{"formula": "ordered PtSSe0.5Te0.5", "sg": "P1, no. 1", "case": "ordered, space group P1, 50% unlike pairs", "xc": "DFT-LDA", "remark": "doubtful: it includes the strain energy of another functional's geometry", "enthalpy of formation [eV per atom]": -0.4}
{"formula": "SrMgPd2Zn", "sg": "I-4m2", "xc": "GGA-PBEsol", "elastic tensor component C33 [GPa]": 114.3, "elastic tensor component C44 [GPa]": 32.10, "νH": 0.341, "longitudinal wave velocity of the polycrystalline aggregate [km s⁻¹]": 4.160, "speed of sound (shear waves, polycrystal) [km s⁻¹]": 2.044, "θD from elastic constants [K]": 250.6}
{"formula": "B7PAs2Sb4", "sg": "R3m, no. 160", "xc": "evGW@r2SCAN", "theoretical Eg [eV]": 1.2}
{"formula": "Al-Co-Ag compound AlCoAg14", "sg": "Cmmm, no. 65", "xc": "r²SCAN", "remark": "doubtful: it includes the strain energy of another functional's geometry", "enthalpy of formation [eV per atom]": 0.1}
{"formula": "rocksaline MoMgN2", "case": "+1% strain along [11-20], no Poisson relaxation", "xc": "DFT-LDA", "theoretical Eg [eV]": 0.7}
{"formula": "ZnCdTe2", "sg": "P-4m2", "xc": "r²SCAN", "lattice parameter a [Å]": 4.462, "cell parameter along the c axis [Å]": 12.77, "density [g/cm3]": 5.655, "mean nearest-neighbour (NN) spacing [Å]": 2.725, "shortest center-to-vertex distance in the Cd coordination polyhedron [Å]": 2.817, "longest Cd bond length in the first coordination shell [Å]": 2.822}
{"formula": "GaAl2Sb2As", "sg": "I4mm, no. 107", "xc": "WC", "density of states within about 0.2 eV of the Fermi energy [states/eV per atom]": 0.503}
{"formula": "ordered Sr0.5Ca0.5Mg2O3", "sg": "C2/m, no. 12", "case": "+0.5% biaxial strain parallel to (001)", "xc": "DD-RSH-CAM", "theoretical min. direct gap [eV]": 6.518}
{"formula": "Ti-V-Mn compound TiV6Mn2", "sg": "C2/m, no. 12", "xc": "GGA-PBEsol", "density of states within about 0.2 eV of the Fermi energy [states/eV per atom]": 1.019, "Hill-averaged shear modulus GH [GPa]": 62.70, "Hill Young's modulus EH [GPa]": 171.0, "νH": 0.364, "longitudinal wave velocity of the polycrystalline aggregate [km s⁻¹]": 6.555, "speed of sound (shear waves, polycrystal) [km s⁻¹]": 3.033}
{"formula": "Ni-In-Sn compound Ni12In3Sn", "sg": "P4/mmm, no. 123", "xc": "DFT-LDA", "remark": "doubtful: it includes the strain energy of another functional's geometry", "enthalpy of formation [eV per atom]": 0.0}
{"formula": "B7N3Sb2As2", "sg": "P1, no. 1", "xc": "PBEsol+D3", "remark": "doubtful: it includes the strain energy of another functional's geometry", "enthalpy of formation [eV per atom]": 0.2}
{"formula": "Ru-Co-Pd-Ni compound Ru4Co2PdNi", "sg": "Amm2, no. 38", "xc": "PET-OMat-S (machine-learned potential)", "atomic volume [Å³/atom]": 13}
{"formula": "ZnSnSSe", "sg": "P3m1, no. 156", "case": "+1% biaxial strain parallel to (0001)", "xc": "HSE", "theoretical min. direct gap [eV]": 1.538, "orientationally averaged effective hole mass (harmonic average) [m₀]": 0.402}
{"formula": "Ti-Ir compound Ti5Ir7", "sg": "P-3m1, no. 164", "xc": "r2SCAN-L", "density of states within about 0.4 eV of the Fermi energy [states/eV per atom]": 1.172}
{"formula": "Sc4AsTe4", "sg": "I4/m, no. 87", "xc": "rSCAN", "density of states within about 0.2 eV of the Fermi energy [states/eV per atom]": 0.413}
{"formula": "tetragonal CHN", "sg": "I4mm", "case": "at 0.5 GPa", "xc": "PET-OMAD-S+D3(BJ) (machine-learned potential)", "lowest zone-center optical phonon frequency (negative if imaginary) [cm⁻¹]": 228.5}